4H-SiC (P63mc), S on C's site next to a vacancy of Si, 4H polytype, charge -2, on the Si site with 4 C at 1.88 to 1.89 Å and the C site with 4 Si at 1.88 to 1.90 Å, atom: C with 3 Si at 1.78 Å, 2.1 Å from the defect by PBEsol ΔSCF on r²SCAN geometries (remark: such values missed their lab check) => C 1s core-level shift relative to the same site in the perfect crystal -2.46 eV, C 1s binding energy minus its site-averaged value in the defect-free lattice -2.49 eV
C (No. 227), substitutional Mg dopant complexed with a substitutional Mg dopant, charge -2, atom: C with 3 C at 1.48 to 1.59 Å and 2 Mg at 1.82 to 2.28 Å, 1.8 Å from the defect by r²SCAN ΔSCF (remark: such values missed their lab check; one k-point can split like atoms by about 0.3 eV) => E_B(C 1s) − E_B(C 1s, perfect crystal) -3.71 eV, initial-state contribution to the C 1s core-level shift relative to the perfect crystal -3.78 eV, final-state contribution to the C 1s core-level shift relative to the perfect crystal 0.07 eV